When CsRbNi2Cl6 (space group No. 187) is calculated with rSCAN (remark: doubtful: it includes the strain energy of another functional's geometry), the ΔHf is -1.55 eV atom⁻¹.
We ran DFT-PBE on Sn substituting for Bi in Au4PbBi (space group I-4m2) (under -0.8% of biaxial strain in the (001) plane, 1 in 4) and found that its substitutional energy is 0.07 eV.
When a (110)-oriented surface of Ti2HfCN2 (space group No. 139) (8.9-Å-thick slab) is calculated with PET-OMAD-S (machine-learned potential), the surface energy γ is 1.36 J m⁻².
When a two-dimensional crystal of MoSeTe (space group No. 6) (2L) is calculated with DFT-HSE06, the theoretical Eg is 1.52 eV.